Q: What does DFT-PBEsol give for In4GaP3As2 (Cm)?
A: The volume is 25.5 Å³/atom.